Computed values

Within r2SCAN+U, cesium iron pyrophosphate (CsFeP2O7) [P21/c] is found to have a lowest Γ-point optical phonon frequency across both magnetic orders of 43 cm⁻¹ and a spin-induced phonon frequency shift at the Gamma point of 2 cm⁻¹.
Within r2SCAN+U, RbSrCo2O4 [I-4] is found to have a lowest Γ-point optical phonon frequency across both magnetic orders of 93 cm⁻¹ and a spin-induced phonon frequency shift at the Gamma point of 206 cm⁻¹.